compound; space group; theory; lowest optical phonon at the zone centre (negative if imaginary) [cm⁻¹]
NaPb5; P-42_1m; PET-OMat-S (machine-learned potential); -37.80